Computed values

Task: estimate the r²SCAN result for ZrPt9Sb2 in P4/mmm.
Answer: formation energy from the elements -0.5 eV per atom

Task: estimate the r2SCAN+U result for low-temperature ludwigite Fe3O2(BO3).
Answer: formation energy from the elements -1.9 eV per atom

Task: estimate the r²SCAN result for CaLaPd2Cu2 in P-3m1.
Answer: formation energy from the elements -0.5 eV per atom

Task: estimate the r²SCAN result for Ba2AgAu4In3 in P-4m2.
Answer: formation energy from the elements -0.6 eV per atom